* unsupported 6-cation-layer ZrO<sub>2</sub> (112) slab cleaved from the tetragonal P42/nmc phase, pristine surface, fixed symmetry, indexed using lattice parameters 3.6, 3.6 and 5.2 Å: PBEsol on r2SCAN+rVV10 geometries (remark: not checked against measurements; keeps its phase only while its symmetry is held) surface energy (mean of both faces) 1.57 J/m2, energy relative to the bulk monoclinic (P21/c) phase 681.5 meV per cation, magnitude of the difference between its faces' vacuum levels 0.00 eV
* vacuum-separated Hf<sub>0.5</sub>Zr<sub>0.5</sub>O<sub>2</sub> (110) slab containing 8 cation layers and constructed from the monoclinic structure (space group P21/c), hafnium planes alternating with zirconium planes, each surface having 3 oxygen atom(s) per 38 Å² cell replaced with 2 fluorine atoms apiece: r2SCAN+rVV10 (remark: not checked against measurements) surface energy (mean of both faces, relative to the crystal and free HF and H2O at 0 K) -0.72 J/m2, energy relative to the bulk monoclinic (P21/c) phase and free HF and H2O at 0 K -215.4 meV per cation, energy of the crystal that it was cut from relative to the bulk monoclinic (P21/c) phase 0.4 meV per cation, energy change from the bare film (per O replaced by 2 F, taking up HF and giving off H2O, negative if favorable) -2.009 eV, magnitude of the difference between its faces' vacuum levels 0.17 eV, change in ionisation energy from the bare film (from the bulk band edge, mean of both faces) 3.68 eV
* a free-standing (101) film of 5 cation layers cut from tetragonal (P42/nmc) HfO2, indexed on a 3.6 × 3.6 × 5.2 Å cell, with 3 H2O taken up on each face per 45 Å² cell: PBEsol on r2SCAN+rVV10 geometries (remark: the same calculation in r2SCAN+rVV10 missed its lab check; it may have no barrier to the lower form; only metastable) surface energy (mean of both faces, relative to the crystal and free H2O at 0 K) -0.09 J/m2, energy change from the bare film (per H2O taken up, negative if favorable) -1.234 eV
* free-standing Al<sub>2</sub>O<sub>3</sub>(001) (θ parent phase, C2/m, thickness of 6 cation layers), clean surfaces, biaxial strain ε = +2%, indices of the 11.8 × 2.9 × 5.6 Å bulk cell: LDA on r2SCAN+rVV10 geometries (remark: not checked against measurements) surface energy (mean of both faces, relative to the equally strained crystal) 2.06 J/m2, energy relative to the bulk α (corundum, R-3c) phase without strain 540.1 meV per cation, energy of the equally strained crystal that it was cut from relative to the bulk α (corundum, R-3c) phase without strain 158.3 meV per cation, magnitude of the difference between its faces' vacuum levels 0.00 eV
* unsupported ultrathin film of rutile-phase TiO<sub>2</sub> (P42/mnm) consisting of 4 cation planes parallel to (110), 2×1 supercell, 2 × (NH substituted for O) per 38 Å² cell on each surface: PBEsol on r2SCAN+rVV10 geometries (remark: not checked against measurements) surface energy (mean of both faces, relative to the crystal and free NH3 and H2O at 0 K) 1.33 J/m2, energy change from the bare film (per O replaced by NH, taking up NH3 and giving off H2O, negative if favorable) 0.967 eV